[PBEsol+SOC + Landauer transport] C40 TaSi2(0001) / 4 atomic planes of hcp Ru(0001) / C40 TaSi2(0001) junction, bottom → top, 1:3:1 surface cells, ε_max = 1.3%, close-packed rows ∥ (remark: the same calculation in r2SCAN missed its lab check on sharp joins of pure metals; an idealized interface; a lower structure may exist): RA product = 4.55 fΩ m², average electron reflection coefficient = 60.5 %, Landauer conductance per unit cross-sectional area = 0.1329 ×10¹⁵ S/m²
[PBEsol+SOC + Landauer transport] fcc Ir(111) / D022 Al3Ti(112) junction, sequence from the lowest layer up, 13:3 near-coincidence of surface cells, strains within 2.3%, 21° rotation between one crystal's close-packed rows and the next's (remark: the same calculation in r2SCAN missed its lab check on sharp joins of pure metals; an idealized interface): RA product = 1.50 fΩ m², average electron reflection coefficient, incident from the bottom Ir = 80.1 %, averaged electron reflection probability from the overlying Al3Ti side = 28.8 %, Landauer conductance per unit cross-sectional area = 0.3620 ×10¹⁵ S/m²
[PBEsol+SOC + Landauer transport] Σ27 (552)[1-10] symmetric tilt grain boundary in bcc Ta (remark: the same calculation in r2SCAN missed its lab check; may depend on the cell's size): RA product = 0.817 fΩ m², average electron reflection coefficient = 58.8 %, Landauer conductance per unit cross-sectional area = 0.7201 ×10¹⁵ S/m²
[PBEsol + Landauer transport] Σ83 (735)[11-2] symmetric tilt grain boundary in fcc Au (remark: the same calculation in r2SCAN missed its lab check): RA product = 0.321 fΩ m², average electron reflection coefficient = 21.8 %, Landauer conductance per unit cross-sectional area = 0.6797 ×10¹⁵ S/m²